First-principles data

ordered Hg₀.₃₇₅Zn₀.₆₂₅S₀.₆₂₅Se₀.₃₇₅ (space group P3m1, #156), -0.5% biaxial strain in the (0001) plane | vdW-DF-cx | calculated band gap: 0.00 eV
orthorhombic BeN₂Si, -1.5% biaxial strain in the (010) plane | HSE06 | me*: 0.45 m_e
ordered LiIn₀.₅Al₀.₅Se₀.₇₅S₁.₂₅ (space group P1, #1) | HSE06 | calculated band gap: 3.65 eV
ordered Mg₃PdAl₀.₅Ga₀.₅ (space group Pmm2, #25), -1% uniaxial strain along [010] | r2SCAN (remark: doubtful) | energy relative to the unstrained structure: 0.577 meV atom⁻¹
ordered ZrSn₀.₅Si₀.₅O₄ (space group Imm2, #44), on the lattice of Ge2SnSiO8 | r2SCAN | calculated minimum direct band gap: 3.823 eV
Cr2TiTe2Se2 (space group Cm), -1% uniaxial strain along [100] | r2SCAN | magnetization M: 1.12 μB/atom
Co₂Nb (space group P6₃/mmc, #194), -1% uniaxial strain along [0001] | PBEsol | strain averaged over the two transverse directions: 0.302 %
SnCl2F (space group I4/mmm) | PBEsol | calculated minimum direct band gap: 1.888 eV
S₄Sb₃ (space group P6₃/m, #176) | PET-OMAD-S (machine-learned potential) | bulk elastic modulus: 37 GPa
NSc₂Ti₆ (space group Fm3̄m, #225), -1.5% uniaxial strain along [001] | r2SCAN | crystal density: 4.287 g/cc | nearest-neighbor distance averaged over all atoms: 2.333 angstrom | shortest Ti–neighbor distance in the first coordination shell: 2.127 angstrom | first-shell Ti bond distance (max.): 2.164 angstrom | strain averaged over the two transverse directions: 0.671 %
ordered Cs₀.₅K₀.₅Te₀.₅Se₀.₅ (space group P3m1, #156) | RPA@r2SCAN | formation energy from the elements: -1.11 eV/atom
Al₂CuPSe₂ (space group I4̄m2, #119) | SevenNet-0 (machine-learned potential) | elastic stiffness coefficient c44: 32.25 GPa | Poisson's ratio (Hill): 0.345 | longitudinal sound velocity vl (polycrystalline): 5.100 km s⁻¹ | S-wave velocity of the polycrystalline material: 2.483 km s⁻¹ | Debye temperature from elastic constants: 297.9 K
NbWMn4 (space group P-3m1) | r2SCAN+SOC | volume per atom: 12.5 Å³ per atom
PbRu₂S₆ (space group P3̄1m, #162), at 2 GPa | SCAN+rVV10 | volume per atom: 18.2 Å³ per atom
C7H8S (space group P21), +2.4% biaxial strain in the (010) plane | SCC-DFTB+LJ (tight binding) (remark: doubtful) | me*: 7.80 m_e
AgScSe₂ (space group P3m1, #156) | DD-RSH-CAM | calculated band gap: 2.17 eV